First-principles data

formula, space group, theory, result
SrMn3O6, Cc, r²SCAN+U, spontaneous polarisation 50.6 μC/cm²; switching barrier upper bound 49.2 meV/atom
ordered Ba0.5Sr0.5TiO3, I4mm, r2SCAN, spontaneous polarisation 32.4 μC/cm²; switching barrier upper bound 2.1 meV/atom; polar well depth upper bound 2.1 meV/atom; ideal switching field upper bound 1.3 MV/cm; non-polar reference's energy above the crystal 2.1 meV/atom
ordered Sr0.75Ca0.25HfO3, Pm, r2SCAN, spontaneous polarisation 2.1 μC/cm²; switching barrier upper bound 23.7 meV/atom; polar well depth upper bound 23.7 meV/atom; ideal switching field upper bound 204 MV/cm; non-polar reference's energy above the crystal 23.7 meV/atom
BaHf(BO3)2, R-3c, r2SCAN, spontaneous polarisation 0.0 μC/cm²
TiVO3, R3c, r²SCAN+U, spontaneous polarisation 115 μC/cm²; switching barrier upper bound 279 meV/atom; polar well depth upper bound 279 meV/atom; ideal switching field upper bound 61.2 MV/cm; non-polar reference's energy above the crystal 279 meV/atom
NaYSiO4, Pnma, r2SCAN, spontaneous polarisation 0.0 μC/cm²
La2MgZnSe5, Cmc2_1, r2SCAN, spontaneous polarisation 29.8 μC/cm²; switching barrier upper bound 62.1 meV/atom; polar well depth upper bound 62.1 meV/atom; ideal switching field upper bound 38.2 MV/cm; non-polar reference's energy above the crystal 62.1 meV/atom
CsMnP4O12, P2_1, r²SCAN+U, spontaneous polarisation 0.7 μC/cm²; switching barrier upper bound 14.0 meV/atom
HgCdSe2, Cm, r²SCAN+rVV10, spontaneous polarisation 48.8 μC/cm²; switching barrier upper bound 89.5 meV/atom; polar well depth upper bound 80.5 meV/atom; ideal switching field upper bound 31.8 MV/cm; non-polar reference's energy above the crystal 80.5 meV/atom
Ca2AlRhO5, Cmc2_1, r2SCAN, spontaneous polarisation 61.2 μC/cm²; switching barrier upper bound 86.0 meV/atom; polar well depth upper bound 86.0 meV/atom; ideal switching field upper bound 39.0 MV/cm; non-polar reference's energy above the crystal 86.0 meV/atom
CaTeO3, P21, r2SCAN, spontaneous polarisation 14.7 μC/cm²; switching barrier upper bound 16.3 meV/atom; polar well depth upper bound 16.3 meV/atom; ideal switching field upper bound 15.9 MV/cm; non-polar reference's energy above the crystal 16.3 meV/atom
CsNaSi2O5, Pna21, r2SCAN, spontaneous polarisation 0.0 μC/cm²; switching barrier upper bound 24.2 meV/atom; polar well depth upper bound 0.4 meV/atom; non-polar reference's energy above the crystal 0.4 meV/atom
Al2CO, Pna21, r2SCAN, spontaneous polarisation 129 μC/cm²; switching barrier upper bound 142 meV/atom; polar well depth upper bound -13.6 meV/atom; ideal switching field upper bound 75.5 MV/cm; non-polar reference's energy above the crystal -13.6 meV/atom
ordered W0.5Mo0.5O3, R3m, r2SCAN, spontaneous polarisation 83.1 μC/cm²; switching barrier upper bound 60.1 meV/atom; polar well depth upper bound 60.1 meV/atom; ideal switching field upper bound 13.1 MV/cm; non-polar reference's energy above the crystal 60.1 meV/atom
Ba2ScInSe5, Cmc2_1, r²SCAN+rVV10, spontaneous polarisation 28.0 μC/cm²; switching barrier upper bound 141 meV/atom; polar well depth upper bound 141 meV/atom; ideal switching field upper bound 69.3 MV/cm; non-polar reference's energy above the crystal 141 meV/atom
K5InMo4O16, C2/c, r2SCAN, spontaneous polarisation 0.0 μC/cm²